Sc3Ni2Ga (space group P4/mmm), (101) surface, 12.0 Å film | HISS | workfunction 3.63 eV
IrRh2Pt(11-20) (space group No. 166), 8.1 Å thick layer | PBEsol | workfunction 5.00 eV
body-centered cubic Ta(001), 14.8 Å thick layer | r²SCAN | workfunction 3.76 eV; vs experiment: work function 4.15 eV (single crystal, (001) face)
RuRh(10-10) (space group No. 164), 9.3 Å thick layer | r2SCAN+SOC | workfunction 4.89 eV